Simulation summary

PBEsol gives the (001) surface of SiGe (C2/m) (20.1 Å film, hydrogen-capped) a slab thickness between the outermost non-H nuclei of 19.80 Å and a minimum interatomic distance excluding H atoms of 2.353 Å.
PBEsol gives a (11-20)-oriented surface of hexagonal-diamond germanium (8.0-Å-thick slab passivated with hydrogen) a slab thickness between the outermost non-H nuclei of 5.927 Å and a minimum interatomic distance excluding H atoms of 2.437 Å.